Simulation summary

According to HSE06, Zn2SiTe4 [I-4] has a calculated E_gap of 1.69 eV.